Computed values

We ran r²SCAN + Boltzmann transport with electron-phonon scattering on MgCu2-type Al2Sc (remark: this method missed its lab check) and found that its electron-phonon resistivity ρe-ph at T = 295 K is 15.9 μΩ·cm and its electron mean free path at 295 K, ρλ/ρph is 8.69 nm.
When Mn substituting for Si at the Σ11 (113)[1-10] symmetric tilt grain boundary in fluorite CoSi2 (2.13 solute atoms per nm²) is calculated with r2SCAN meta-GGA, the minimum Mn–Co separation is 2.50 Å, the minimum Mn–Si separation is 2.51 Å, the grain boundary expansion relative to the clean boundary, measured along the boundary normal is 0.04 Å and the local magnetic moment on the Mn solute is 3.65 Bohr magnetons.